Simulation summary

Compound  System  Method  Remark  Result
hydroxyl-covered monoclinic HfO2(-111) with OH densities of 2.3 nm⁻² (terminal) and 2.3 nm⁻² (bridging)  C atom (in C6H15HfN2; bonded to 3 H and C; C-C 1.53 Å) of the adsorbed product of the step O-Hf(NEtMe)3* → O-Hf(NEtMe)(NMeCHMe)* + HNEtMe (earlier: Hf(NEtMe)4 binds at O-H and loses NEtMe as HNEtMe), surface coverage 0.76 nm⁻²  r2SCAN+rVV10  the product may have lower forms  shortest C–H bond length 1.09 Å; longest C–H bond length 1.10 Å; height relative to the topmost heavy atom of the surface before adsorption 2.5 Å
amorphous SiO2 with 4.1 OH groups/nm²  C atom (bonded to 2 H, N and C; C-N 1.50 Å, C-C 1.52 Å) of intact adsorbed Hf(NEtMe)4, surface coverage 0.69 nm⁻²  r2SCAN+rVV10  one small patch, and a learned potential made the glass; the surface is metastable, as it has a lower form; at best metastable, as a reacted form is lower  shortest C–H bond length 1.09 Å; longest C–H bond length 1.10 Å; height relative to the topmost heavy atom of the surface before adsorption 1.2 Å
bare W(110)  C atom (in C3H9Si; bonded to 3 H and Si, and to W of the surface; one of 2 alike) of reacted SiHMe3 (split into C3H9Si (on W) and H (on W)), coverage 0.88 per nm²  r2SCAN+rVV10  other products may be lower  shortest C–H bond length 1.09 Å; longest C–H bond length 1.13 Å; C–Si bond length 1.92 Å; C–W(surf) bond length 2.61 Å; height relative to the topmost heavy atom of the surface before adsorption 2.7 Å
bare (111)-oriented rhodium surface  C atom (bonded to 2 H and 2 C; one of 2 alike) of intact adsorbed Ru(EtCp)2, surface coverage 1.01 nm⁻²  r2SCAN+rVV10  partly dissociated, with a bond stretched by over 18%  shortest C–H bond length 1.09 Å; longest C–H bond length 1.10 Å; shortest C-C bond distance 1.51 Å; longest C–C bond length 1.52 Å; height relative to the topmost heavy atom of the surface before adsorption 3.9 Å
clean RuAl(110) surface  C atom (bonded to 3 H and Al, and to Ru of the surface) of intact adsorbed AlMe2Cl, surface coverage 1.00 nm⁻²  r2SCAN+rVV10  at best metastable, as a reacted form is lower  shortest C–H bond length 1.09 Å; longest C–H bond length 1.12 Å; C–Al bond length 2.10 Å; C–Ru(surf) bond length 2.35 Å; height relative to the topmost heavy atom of the surface before adsorption 2.5 Å
amorphous Al2O3 with 7.2 OH per nm²  C atom (in C2H5Zn; bonded to 2 H, C and Zn) of reacted ZnEt2 (split into C2H5Zn (on O) and C2H5 (on Al)), coverage 0.45 per nm²  r2SCAN+rVV10  one small patch, and a learned potential made the glass; the surface is metastable, as it has a lower form; other products may be lower  shortest C–H bond length 1.09 Å; longest C–H bond length 1.10 Å; C–C bond length 1.53 Å; C–Zn bond length 1.96 Å; height relative to the topmost heavy atom of the surface before adsorption 0.8 Å
O-covered Mo(110) (0.50 ML, threefold sites, 2×1)  C atom (in C2H6N; bonded to 3 H and N; one of 2 alike) of the adsorbed product of the step Ti(NMe2)4 → Ti(NMe2)3* + NMe2*, surface coverage 0.89 nm⁻²  r2SCAN+rVV10  the product may have lower forms  shortest C–H bond length 1.09 Å; longest C–H bond length 1.10 Å; C–N bond length 1.47 Å; height relative to the topmost heavy atom of the surface before adsorption 1.7 Å
gaseous (tert-butylimido)tris(diethylamido)tantalum (Ta(NtBu)(NEt2)3)  C atom (bonded to 2 H, N and C; one of 6 alike), isolated molecule  r2SCAN+rVV10  -  shortest C–H bond length 1.09 Å; longest C–H bond length 1.10 Å; C–N bond length 1.46 Å; C–C bond length 1.52 Å